Calculated properties

DFT (PBEsol) gives monoclinic TaNb$_2$N$_3$ in No. 10 a formation energy from the elements of -1.14 eV atom⁻¹. DFT (PBE) gives orthorhombic Ag$_2$Cd in No. 71 ((001) biaxial strain, ε$_∥$ = +2.4%, ε$_⊥$ = 0) a mean distance to the closest neighbouring atom of 2.979 Å, a d$_{min}$(Cd–first shell) of 2.979 Å and a largest Cd–ligand distance in the first coordination shell of 3.121 Å. r2SCAN meta-GGA gives hexagonal Au$_2$HgSn in No. 187 a calculated electronic band gap of 0.00 eV. DFT (PBE) gives monoclinic Ta$_2$Nb$_2$AsP$_3$ in No. 5 (uniaxial strain ε = +2% along [100]) (remark: doubtful) a mean density of states in a window of roughly ±0.2 eV centred on E$_F$ of 0.105 states/eV per atom. rev-vdW-DF2 gives trigonal WSnHfSe$_6$ in No. 156 (same cell size and shape as VSnHfSe$_6$) a mean distance to the closest neighbouring atom of 2.657 Å and an average distance from the W site to its 6 nearest neighbors of 2.609 Å. DFT (PBE) gives cubic NdRuO$_3$ in No. 221 a mean density of states in a window of roughly ±0.2 eV centred on E$_F$ of 1.817 states/eV per atom, a spin polarisation of the electronic states near the Fermi level of 46.51 % and a largest local spin magnetic moment μ$_{spin}$ of 3.178 μB. SevenNet-l3i5 (machine-learned potential) predicts that Sr2SnRuO6 in P4/mmm has a bulk elastic modulus of 153 GPa. DFT (PBEsol) gives monoclinic AgCu$_2$Al$_3$O$_6$ in No. 12 (biaxial ε$_∥$ = -1.5%, (001) plane) a volume per atom of 10.1 Å³/atom. PBE+D3(BJ) gives monoclinic ordered Hf$_{0.75}$Zr$_{0.25}$S$_2$ in No. 12 (biaxial ε$_∥$ = +3%, (100) plane) a hole conductivity effective mass (directional harmonic mean) of 0.696 m_0 and a mean in-plane stress σ$_∥$ (positive = tensile) of 4.522 GPa. SCAN predicts that cubic V$_6$SiAs in No. 200 (uniaxial strain ε = -1.5% along [001]) has a mean density of states in a window of roughly ±0.2 eV centred on E$_F$ of 0.960 states/eV per atom. DFT-LDA gives monoclinic SrAl$_6$ZrO$_{12}$ in No. 5 (biaxial ε$_∥$ = -3%, (100) plane) a calculated direct band gap of 3.589 eV. DFT (PBE) gives a free-standing 2D crystal of ordered MoS$_{1.5}$Se$_{0.5}$ an effective mass of electrons of 0.50 m_0.